Simulation summary

- Ga4AlInAs2Sb4 in C2, no. 5: LDA (remark: doubtful: it includes the strain energy of another functional's geometry) formation energy -0.16 eV/atom